Simulation summary

monoclinic tantalum niobium telluride (Ta2NbTe6) (space group Cm) | PET-OMAD-S (machine-learned potential) | Hill-averaged shear modulus GH 26.81 GPa | Hill Young's modulus EH 66.67 GPa | Poisson's ratio (Voigt–Reuss–Hill average) 0.243 | polycrystalline longitudinal sound velocity 2.989 km s⁻¹ | transverse sound velocity vt of the polycrystalline aggregate 1.741 km s⁻¹ | Debye temperature ΘD from the average sound velocity 195.4 K
monoclinic zirconium tantalum carbide (ZrTa4C5) (space group C2/m), (100) face, thickness t = 13.7 Å | PET-MAD-S 1.6 (machine-learned potential) | γ_surf 3.6 J m-2
hexagonal ordered WGe0.5Si0.5 (space group P-6m2), (11-20) face, thickness t = 9.4 Å | GGA-PBEsol | work function φ 4.6 eV
hexagonal intermetallic CoPd (space group P-6m2), (11-20) face, thickness t = 9.3 Å | PBE+rVV10L (remark: doubtful: it includes the strain energy of another functional's geometry) | γ_surf 2.1 J m-2
CsNaF2 (space group R-3m), (11-20) surface, 9.5 Å film | GGA-PBE | ionization potential 5.4 eV
zinc-blende GaP | PBEsol+D3(BJ) | calculated band gap 1.5 eV; vs expt.: band gap 2.26 eV (cubic, 300 K)
rhombohedral scandium cadmium indium oxide (ScCdInO4) (space group R3m) | MACE-MPA-0 (machine-learned potential) | Hill-averaged shear modulus GH 34.98 GPa | Hill Young's modulus EH 96.17 GPa | single-crystal elastic constant C11 192.0 GPa | single-crystal elastic constant C12 119.5 GPa | single-crystal elastic constant C13 80.62 GPa | single-crystal elastic constant C33 205.3 GPa
triclinic ordered Ga1.5Al0.25In0.25O3 (space group P1) | MACE-MPA-0 (machine-learned potential) | Hill-averaged shear modulus GH 52.93 GPa | Hill Young's modulus EH 140.9 GPa | largest normal-mode wavenumber at the simulation cell's Brillouin-zone center 755.3 cm-1 | Poisson's ratio (Voigt–Reuss–Hill average) 0.331 | polycrystalline longitudinal sound velocity 6.132 km s⁻¹ | transverse sound velocity vt of the polycrystalline aggregate 3.083 km s⁻¹
rhombohedral La2CCl (space group R-3m), neutral Cl vacancy (VCl), 28-atom host supercell, chemical potentials taken from the elemental phases | GGA-PBEsol | formation energy E_f 4.3 eV
orthorhombic HfSiO4 (space group Fmmm) | GGA-PBE | average electron effective mass 0.76 m_e
In2Ga4P3Sb3 (space group Pmm2), Sn substituting for In, 1 in 4 | r2SCAN+SOC (remark: doubtful: it includes the strain energy of another functional's geometry) | substitution energy E_sub 1.1 eV
tetragonal K2ReI4Cl2 (space group I4/mmm) | HSE06 (remark: doubtful: it includes the strain energy of another functional's geometry) | alloy formation enthalpy from the Fm-3m parent compounds K2ReI6 and K2ReCl6 7.968 meV per atom
NiAl2 (space group P21/m), (010) surface, 7.0 Å film | PET-OMat-S (machine-learned potential) | γ_surf 1.1 J m-2
InGaAl2O6 (space group R3) | rSCAN (remark: doubtful: it includes the strain energy of another functional's geometry) | alloy formation enthalpy from the R3c parent compounds GaAlO3 and InAlO3 17.86 meV per atom
rhombohedral ordered PtS0.5Te0.5 (space group R3m), freestanding sheet, 4-layer-thick film | GGA-PBE (remark: doubtful) | work function φ 4.6 eV
orthorhombic platinum palladium silicide (PtPd5Si3) (space group Amm2), (010) face, thickness t = 22.2 Å | GGA-PBEsol | N(E) within ~0.2 eV of EF 0.213 states/eV per atom
Bi3Se2S (space group P-3m1), (11-20) surface, 4.5 Å film | GGA-PBE (remark: doubtful) | N(E) within ~0.2 eV of EF 0.172 states/eV per atom
orthorhombic platinum indium arsenide (Pt2InAs) (space group Pmn21) | PET-OMAD-S (machine-learned potential) | B0 144 GPa
orthorhombic intermetallic FeCo2Pt (space group Pmmm) | GGA-PBEsol | net magnetic moment μ 1.6 μB per atom
tetragonal intermetallic AlCu (space group P4/mmm), (110) face, thickness t = 11.8 Å | r²SCAN (remark: doubtful: it includes the strain energy of another functional's geometry) | γ_surf 1.2 J m-2
orthorhombic intermetallic AuCuSn2 (space group Imm2) | LDA | N(E) within ~0.2 eV of EF 0.338 states/eV per atom
monoclinic intermetallic IrCo (space group C2/m) | MACE-MPA-0 (machine-learned potential) | Hill-averaged shear modulus GH 156.2 GPa | Hill Young's modulus EH 392.6 GPa | Poisson's ratio (Voigt–Reuss–Hill average) 0.257 | polycrystalline longitudinal sound velocity 5.439 km s⁻¹ | transverse sound velocity vt of the polycrystalline aggregate 3.109 km s⁻¹ | Debye temperature ΘD from the average sound velocity 438.4 K
Zr2SnPtS8 (space group C2/m), sheet, 1 layer | LDA (remark: doubtful) | average electron effective mass 0.41 m_e
tetragonal Bi2O2S (space group I4/mmm), (100) face, thickness t = 5.7 Å | GGA-PBEsol | work function φ 4.3 eV
monoclinic lithium copper oxide (LiCuO2) (space group C2/m), (100) face, thickness t = 5.0 Å | WC | CBM depth below vacuum 5.8 eV
Ga5PAs4 (space group R3m) | MACE-MPA-0 (machine-learned potential) (remark: without LO-TO splitting) | ω_max(Γ) 345 cm-1
orthorhombic ordered CdS0.5Se0.5 (space group Pmn21), (100) face, thickness t = 6.2 Å | HSE06@PBE | CBM depth below vacuum 3.7 eV
schafarzikite-type ZnSb2O4, Mn substitutional on Zn (MnZn), 1-in-4 replacement | GGA-PBE | lattice constant a 8.722 Å | unit-cell edge length c 6.091 Å | average nearest-neighbor distance at the 6-coordinate dopant site 2.169 Å | relative change in volume per atom 0.909 %
monoclinic ordered In0.75Al0.25P (space group Cm) | PBE+D4 | average electron effective mass 0.09 m_e
rhombohedral ordered CdSe0.5Te0.5 (space group R3m), Bi substitutional on Cd (BiCd) (next to 1 Se and 3 Te), 1-in-14 replacement | GGA-PBEsol (remark: doubtful) | net μ_spin per cell 0.499 μ_B | largest local spin magnetic moment μ_spin 0.090 μ_B
tetragonal ordered ThSi0.5Ge0.5O4 (space group I-4m2) | GGA-PBEsol | formation enthalpy -3.1 eV atom⁻¹
cubic Be4TeO7 (space group F-43m), neutral H at an interstitial site (H_i), 48 atoms per supercell | GGA-PBE (remark: doubtful) | net μ_spin per cell 0.407 μ_B | largest local spin magnetic moment μ_spin 0.079 μ_B